Simulation summary

* SnAg2 (P-3m1): G₀W₀@r²SCAN lifetime of electrons at 2 eV by G0W0 14.4 fs, inelastic mean free path of electrons at 2 eV by G0W0 18.7 nm, inelastic mean free path of electrons at 5 eV by G0W0 4.6 nm, lifetime of holes at 2 eV by G0W0 11.1 fs, inelastic mean free path of holes at 2 eV by G0W0 11.5 nm
* ScTe2 (P-3m1): G₀W₀@r²SCAN lifetime of electrons at 2 eV by G0W0 14.7 fs, inelastic mean free path of electrons at 2 eV by G0W0 4.9 nm, inelastic mean free path of electrons at 5 eV by G0W0 1.0 nm, lifetime of holes at 2 eV by G0W0 1.1 fs, inelastic mean free path of holes at 2 eV by G0W0 0.6 nm
* PdY (Cmcm): G₀W₀@r²SCAN lifetime of electrons at 2 eV by G0W0 5.0 fs, inelastic mean free path of electrons at 2 eV by G0W0 1.8 nm, inelastic mean free path of electrons at 5 eV by G0W0 0.5 nm, lifetime of holes at 2 eV by G0W0 6.6 fs, inelastic mean free path of holes at 2 eV by G0W0 2.3 nm
* ordered TaGe0.25Si1.75 (P3212): G₀W₀@r²SCAN lifetime of electrons at 2 eV by G0W0 17.4 fs, inelastic mean free path of electrons at 2 eV by G0W0 5.0 nm, inelastic mean free path of electrons at 5 eV by G0W0 1.0 nm, lifetime of holes at 2 eV by G0W0 15.3 fs, inelastic mean free path of holes at 2 eV by G0W0 3.9 nm
* V3Hf2Si (P63/mmc), start: r²SCAN: G₀W₀@r²SCAN lifetime of electrons at 2 eV by G0W0 5.3 fs, inelastic mean free path of electrons at 2 eV by G0W0 0.7 nm, lifetime of holes at 2 eV by G0W0 2.3 fs, inelastic mean free path of holes at 2 eV by G0W0 0.5 nm, inelastic mean free path of electrons at 5 eV by G0W0 0.2 nm
* MgAlB4 (Cmmm): G₀W₀@r²SCAN lifetime of electrons at 2 eV by G0W0 11.6 fs, inelastic mean free path of electrons at 2 eV by G0W0 10.2 nm, inelastic mean free path of electrons at 5 eV by G0W0 2.5 nm, lifetime of holes at 2 eV by G0W0 13.7 fs, inelastic mean free path of holes at 2 eV by G0W0 9.3 nm
* Au2LiSb (Pmmn), start: r²SCAN: G₀W₀@r²SCAN lifetime of electrons at 2 eV by G0W0 11.8 fs, inelastic mean free path of electrons at 2 eV by G0W0 9.2 nm, lifetime of holes at 2 eV by G0W0 12.6 fs, inelastic mean free path of holes at 2 eV by G0W0 8.3 nm, inelastic mean free path of electrons at 5 eV by G0W0 2.4 nm
* Chevrel-phase Mo3S4: G₀W₀@r²SCAN lifetime of electrons at 2 eV by G0W0 5.2 fs, inelastic mean free path of electrons at 2 eV by G0W0 0.7 nm, inelastic mean free path of electrons at 5 eV by G0W0 0.3 nm, lifetime of holes at 2 eV by G0W0 4.3 fs, inelastic mean free path of holes at 2 eV by G0W0 0.6 nm